Computed values

Q: What does r²SCAN+rVV10 give for the reaction O-H* + Ru(EtCp)(NC4H4) → O-Ru(EtCp)* + pyrrole (Ru(EtCp)(NC4H4) = (ethylcyclopentadienyl)(pyrrolyl)ruthenium) on amorphous WO3 with 4.1 OH per nm² (a model of tungsten's native oxide) (1.46 nm² cell) (remark: not checked against measurements; one patch of a glass that a learned potential made)?
A: The E(adsorbed products) − E(separated reactants) is -1.14 eV, the ΔE_rxn (separated reactants → separated products) is -0.24 eV and the energy of desorption of the volatile product is 0.90 eV.

Q: What does r²SCAN give for a stack of pseudomorphic AlAs on GaAs(001) (interface 1) (remark: not checked against measurements)?
A: The conduction band offset (CBM of AlAs less that of GaAs) is 0.34 eV.

Q: What does LC-ωPBE give for a near-interface Si dangling-bond defect backed by one Si and two O in SiO2 on Si(110) (1.4 Å into the amorphous SiO2 from interface 1, total charge 0, reaction: Si• + HCl → Si-Cl + H) (remark: one path at one site in one model; not checked against measurements)?
A: The activation barrier in the forward direction is 0.88 eV, the energy of the transition state relative to the final state is 1.07 eV and the reaction energy is -0.20 eV.

Task: estimate the HSE06+rVV10 on r²SCAN+rVV10 geometries result for one Au atom on substrate-free monolayer 1H-MoTe2 with an isolated O_Te point defect in the top Te sublayer (remark: the same calculation in r2SCAN+rVV10 missed its lab check).
Answer: energy at the penetration transition state, referenced to the free atom 0.13 eV and transition-state energy of through-layer migration, adatom on the pristine layer as reference 1.38 eV

Task: estimate the harmonic transition-state theory on rev-vdW-DF2 result for the elementary step cyclo[C(CHCH)CHCHCHCH]* → cyclo[C(CHC)CHCHCHCH]* + H* on the Mo(110) surface (remark: this method missed its lab check on barriers).
Answer: log₁₀ of the forward rate constant kf (s⁻¹) at 200 °C 7.3, log₁₀ of the forward rate constant kf (s⁻¹) at 300 °C 8.4, log₁₀ of the forward rate constant kf (s⁻¹) at 400 °C 9.1 and lg(k_rev/s⁻¹) at 300 °C, site-normalised, unit coverages 5.4

Task: estimate the harmonic transition-state theory on optB88-vdW//rev-vdW-DF2 result for the decomposition of chemisorbed or physisorbed CCN to surface-bound C2 and N on Al/Sc-terminated Al3Sc(111) (remark: the same calculation in rev-vdW-DF2 missed its lab check on barriers; the surface itself rearranges).
Answer: log₁₀ of the forward rate constant kf (s⁻¹) at 200 °C 5.1, log₁₀ of the forward rate constant kf (s⁻¹) at 300 °C 6.5, log₁₀ of the forward rate constant kf (s⁻¹) at 400 °C 7.5 and lg(k_rev/s⁻¹) at 300 °C, site-normalised, unit coverages 1.2

Q: What does r²SCAN give for Cu impurity at the Σ7 (321)[-111] symmetric tilt grain boundary of face-centered cubic Rh (Rh-site substitution, d = 2.4 Å from the GB plane, GB area per solute 0.81 nm²) (remark: this method missed its lab check)?
A: The segregation energy ΔE_seg from a bulk Rh substitutional site (negative if bound) is -0.11 eV.

Q: What does HSE06 give for V_Si near the interface of a pseudomorphic Si0.75Ge0.25 epilayer on Si(001) (Δz = 3.4 Å into Si from interface 1, site with coordination 4 (all Si)) (remark: one site in one model; this method missed its lab check)?
A: The isotropic Si-29 hyperfine coupling constant of the atom with the largest spin density, charge state -1 is -358.8 MHz.

Task: estimate the r²SCAN+rVV10 result for B-doped wurtzite Al0.67Sc0.33N with B on 16.7% of cation sites ((0001) film, -2% biaxial strain, one Al24Sc16B8N48 SQS).
Answer: average Born effective charge of N perpendicular to the c axis -2.81 e and mean Z*33 of N (3 ∥ c) -2.85 e

Task: estimate the rev-vdW-DF2 result for SiH3Br/t-WSi2(112) (Si-terminated).
Answer: change in zero-point energy upon adsorption 0.02 eV, net QTAIM charge on the adsorbate 0.02 e, change in work function due to adsorption of one adsorbate per 1.24 nm² -0.30 eV and highest harmonic wavenumber of the adsorbate 2197 1/cm

Q: What does r²SCAN molecular dynamics give for the recoil ejection of O from the surface of clean (-111) surface of monoclinic ZrO2 (single recoil event of 10.53 eV, O knocked outward at 0° to the surface normal, starting 0.45 Å below the highest atom, 3 O-Zr bonds to the substrate, 1.33 nm² supercell at 0 K)?
A: The sphere-integrated magnetic moment on the O after 56.19 fs is 1.25 Bohr magnetons and the sphere-integrated magnetic moment on the O after 70.68 fs is 1.28 Bohr magnetons.

Task: estimate the HSE06 on r²SCAN geometries (VASP) result for interstitial Ar at the extrinsic stacking fault on (111) in Ge [Fd-3m] (charge 0) (remark: not checked against measurements).
Answer: energy of segregation to the preferred site within or next to the fault (negative when segregation is favored) -1.423 eV

Q: What does r²SCAN+rVV10 give for α-PbO2-type TiO2 with 2 La for Ti and 2 F for O in 8 formula units (lowest arrangement found, stress-free) (remark: this method missed its lab check; the rutile cell is partly reconstructed; the α-PbO2-type cell is partly reconstructed; these methods wrongly put other TiO2 phases below rutile; the α-PbO2-type cell's phonons weren't tested)?
A: The total energy referenced to the rutile polymorph is -234.8 meV per formula unit.

Task: estimate the HSE06+rVV10 on r²SCAN+rVV10 geometries result for single Rh atom on free-standing monolayer 1H-WS2 with a V_WS3 vacancy complex (one W and three neighbouring S, cut from the upper face) (remark: the same calculation in r2SCAN+rVV10 missed its lab check).
Answer: depth of the deepest binding site below the free-atom energy (positive if bound) 6.33 eV, energy at the penetration transition state, referenced to the free atom -5.57 eV, energy at the most stable site relative to an adatom on the pristine sheet -3.94 eV and transition-state energy of through-layer migration, adatom on the pristine layer as reference -3.19 eV

Q: What does rev-vdW-DF2 give for tin atom replacing gallium in a free-standing GaS monolayer?
A: The favored charge state with the Fermi energy at the gap centre is 1 e.

Task: estimate the HSE06 ΔSCF on r²SCAN+rVV10 geometries result for an O atom (bonded to Mo) of intact adsorbed MoO2Cl2 on pristine monoclinic HfO2(-111) (adsorbed at a surface density of 0.76 × 10¹⁴ per cm²) (remark: not checked against measurements).
Answer: O 1s BE shift (reference: O attached to Mo in MoO2Cl2 vapor) -2.15 eV